Within r2SCAN meta-GGA, the vanadium aluminum boride VAlB<sub>4</sub> (Pmmm) is found to have a formation enthalpy of -0.39 eV atom⁻¹.

Within Boltzmann equation in r²SCAN, Ba(N<sub>3</sub>)Cl (P2<sub>1</sub>/m) is found to have a κ<sub>l</sub>,avg (300 K, phonon BTE, r2SCAN) of 1.81 W/m·K.

Within r2SCAN meta-GGA, NaMn2SbSe (P4mm) is found to have a theoretical energy band gap of 0.75 eV.

intermetallic RuOs<sub>2</sub>Ir (P-6m2) was studied in r2SCAN meta-GGA, where its formation enthalpy equals 0.00 eV atom⁻¹.

Within DD-RSH-CAM with spin-orbit coupling, KCaICl2 (Cmcm) is found to have a theoretical energy band gap of 6.35 eV.

n = 3 Ruddlesden-Popper Ca<sub>4</sub>Ti<sub>3</sub>O<sub>10</sub> was studied in r2SCAN meta-GGA, where its theoretical density equals 3.88 g/cm^3, its decomposition energy ΔE<sub>d</sub> (compound minus competing phases) equals 7 meV atom⁻¹ and its energy of cohesion equals 6.40 eV atom⁻¹.

Within r2SCAN meta-GGA, Sn2SeS (Pmc21) is found to have an electron effective mass of 0.22 m_e.

Within r2SCAN meta-GGA, PtCuBe2 (I4/mmm) is found to have a formation enthalpy of -0.47 eV atom⁻¹.

Within r2SCAN meta-GGA, B<sub>2</sub>O<sub>3</sub> (P3<sub>2</sub>) is found to have an ε<sub>∞</sub> of 2.22.

Within phonons alone in r²SCAN, at 300 K, intermetallic PdPtSn<sub>4</sub> (P4/mmm) is found to have an electron mean free path λ at 300 K (r2SCAN) of 13.0 nm.

Li3RhB2C2 (R-3m) was studied in r2SCAN meta-GGA, where its formation enthalpy equals -0.38 eV atom⁻¹.

Within r²SCAN+rVV10, TlIF<sub>4</sub> (Immm) is found to have a theoretical density of 6.14 g/cm^3, a decomposition energy ΔE<sub>d</sub> (compound minus competing phases) of 75 meV atom⁻¹ and an energy of cohesion of 2.87 eV atom⁻¹.

the lithium lead silicide Li<sub>6</sub>PbSi (P4/mmm) (compare: mixture) was studied in DFT-LDA, where its V<sub>0</sub> (LDA) equals 15.21 A^3/atom and its LDA-calculated formation enthalpy ΔH<sub>f</sub> at 0 K equals -0.329 eV atom⁻¹.

B2 ScZn (Pm-3m) was studied in r2SCAN meta-GGA, where its theoretical density equals 4.96 g/cm^3, its energy of cohesion equals 3.16 eV atom⁻¹ and its DOS at the Fermi level equals 0.75 per eV per atom.

wolframite-type MgWO<sub>4</sub> (P2/c) was studied in the Bethe-Salpeter equation (on r²SCAN's bands), where its Bethe-Salpeter binding energy E<sub>b</sub> of the first singlet exciton equals 1.190 eV, its splitting between the lowest singlet and the lowest bright exciton equals 136 meV, its E(first non-dark singlet) − E(S<sub>1</sub>) equals 136 meV, its first bright exciton's total oscillator strength equals 1.34 per nm³, its lowest bright exciton oscillator strength for optimally polarised light equals 4.0 per nm³ and its singlet–triplet exchange splitting of the lowest exciton equals 281.6 meV.

Within DFT (PBEsol), Zr<sub>3</sub>CS<sub>2</sub> (R-3m) is found to have a theoretical density of 6.15 g/cm^3 and a DOS at the Fermi level of 0.19 per eV per atom.